Within PBE0-D3(BJ)/SMD//B3LYP-D4 with 12 explicit outer waters, the aqueous equilibrium [Cu(CH2N5)2(H2O)3] ⇌ [Cu(CH2N5)2(OH)(H2O)2]⁻ + H⁺ (ligand, in any protonation state: 5-aminotetrazolate) (remark: the same calculation in ωB97M-V/SMD missed its lab check; the method's mean absolute error on like measurements is 2.2 log units) is found to have a pK_a at 25 °C of 5.3.